Ga3BO6 (Pna21) was studied in DFT (r2SCAN), where its E_form equals -2.12 eV/atom.

Within DFT (r2SCAN), Cs3PO4 (cesium phosphate) (Pnma) is found to have an E_form of -2.35 eV/atom. When it is measured, the formation enthalpy is -1909 kJ/mol (298 K).

Within r2SCAN+rVV10, Rb2LiSbCl6 (Fm-3m) is found to have an E_form of -1.81 eV/atom.

Within DFT (r2SCAN), P2O3S2 (R3) is found to have an E_form of -1.32 eV/atom.

Hg3HfCl6 (P-1) was studied in HSE06+D3, where its E_form equals -1.30 eV/atom.

CsAu (cesium auride) (P-62m) was studied in r2SCAN+rVV10, where its E_form equals -0.23 eV/atom.

Cs2LiTlF6 (C2/m) was studied in DFT (r2SCAN), where its E_form equals -2.69 eV/atom.

Within r2SCAN+rVV10, RbTe9 (C2) (spin-unpolarized) is found to have an E_form of -0.11 eV/atom.

BaHfV2O8 (C2/m) was studied in DFT (r2SCAN), where its E_form equals -3.10 eV/atom.

Within DFT (r2SCAN), Nb6C5 (P3_112) is found to have an E_form of -0.70 eV/atom.

Within r2SCAN+D4, SbSeCl (C2/m) is found to have an E_form of -0.61 eV/atom.

CaTiO3 (calcium titanate) (R-3) (spin-unpolarized) was studied in DFT (r2SCAN), where its E_form equals -3.40 eV/atom. Experimentally, CaTiO3 (perovskite, Pnma) has a formation enthalpy of -1658.5 kJ/mol (298 K).

Within r2SCAN+rVV10, InPS4 (I-4) is found to have an E_form of -0.49 eV/atom.

VPtSi (Pnma) was studied in DFT (r2SCAN), where its E_form equals -0.79 eV/atom.

Pd3Bi2S2 (C2/m) was studied in DFT (r2SCAN), where its E_form equals -0.38 eV/atom.

Within DFT (r2SCAN), Tl3GaF6 (Fm-3m) is found to have an E_form of -2.33 eV/atom.

Within DFT (r2SCAN), Nb2WO7 (I-4m2) is found to have an E_form of -2.54 eV/atom.

Within optB86b-vdW, AgBrF (P4/mmm) is found to have an E_form of -0.68 eV/atom.

KCu8Se8 (Cmmm) was studied in r2SCAN+rVV10, where its E_form equals -0.27 eV/atom.

Within DFT (r2SCAN), Ba2CuAsS (P6_3/mmc) is found to have an E_form of -1.50 eV/atom.

Within r2SCAN+rVV10, CaMg2Sb2 (P-3m1) is found to have an E_form of -0.88 eV/atom.

Within DFT (r2SCAN), SrThN2 (R-3m) is found to have an E_form of -1.53 eV/atom.

Within r2SCAN+rVV10, alpha-RbN3 (I4/mcm) is found to have an E_form of -0.25 eV/atom. As measured, it has a formation enthalpy of -0.29 kJ/mol.

YRh6Si3P (P-6m2) was studied in DFT (r2SCAN), where its E_form equals -1.02 eV/atom.

Within DFT (PBEsol), Nb2ZnN (P63/mmc) is found to have an E_form of -0.67 eV/atom.

Within DFT (r2SCAN), CaAg2S2 (P-3m1) is found to have an E_form of -1.04 eV/atom.

WReFe (P3m1) was studied in DFT (r2SCAN), where its E_form equals 0.04 eV/atom.

Within r2SCAN+rVV10, ScZn3 (P6_3/mmc) is found to have an E_form of -0.33 eV/atom.

Within DFT (PBE), LiCuSn (P6_3/mmc) is found to have an E_form of -0.22 eV/atom.

LiYPd (P-62m) was studied in DFT (r2SCAN), where its E_form equals -0.58 eV/atom.

Rb2C6H (P-3m1) was studied in r2SCAN+rVV10, where its E_form equals -0.10 eV/atom.

Within r2SCAN+U, CuCo3O4 (Cmce) is found to have an E_form of -1.09 eV/atom.